Calculated properties

Compound	Space group	Case	Method	Remark	Lattice thermal conductivity within one 100 nm grain (a) [W/(m K)]	Lattice thermal conductivity within one 100 nm grain (b) [W/(m K)]	Lattice thermal conductivity within one 100 nm grain (c) [W/(m K)]
O12 Se1 Y6	No. 148	T/K = 600	r²SCAN	-	2.3	2.3	2.7
Fr2VCl6	I4/mmm	at 300 K	r²SCAN+U+rVV10	-	0.77	0.77	0.71
Ba2 S1 Te1	No. 194	T/K = 300	r²SCAN+rVV10	-	1.8	1.8	1.9
stannite Cu2ZnSiS4	I-42m	at 600 K	r²SCAN	-	2.0	2.0	1.7
Co1 O4 V1	No. 12	T/K = 300	r²SCAN+U	-	11	16	8.7
kyawthuite (bismuth antimonate)	-	T/K = 600	r²SCAN	-	2.4	1.6	2.5
Cu1 S3 Sr1 Y1	No. 62	T/K = 300	r²SCAN	-	1.4	3.1	1.1
B1 Li1 O4 Si1	No. 82	T/K = 300	r²SCAN	-	18	18	16
O4 Pd1 Ti1	No. 65	T/K = 300	r²SCAN	-	8.5	9.1	20
Ba1 O24 P6 Zr4	No. 148	T/K = 300	r²SCAN	-	1.1	1.1	1.1
Co1 Gd7 I12	No. 1	T/K = 600	r²SCAN+rVV10	-	0.31	0.32	0.32
Cu1 In4 Mn1 S8	No. 160	T/K = 300	r²SCAN	metallic, and in good metals electrons carry most of the heat; the lattice part leaves out scattering by electrons, so may be too high	2.1	2.1	2.0
kotoite-type manganese orthoborate	-	T/K = 300	r²SCAN+U	-	3.3	3.4	2.9
Ag1 La1 Se3 Sn1	No. 11	T/K = 300	r²SCAN+rVV10	-	0.56	0.91	0.63
Ca1 Ni1 O7 P2	No. 2	T/K = 300	r²SCAN+U	-	1.9	2.3	1.7
Li3Fe2(PO4)3	R-3	at 600 K	r²SCAN+U	-	1.8	1.8	1.7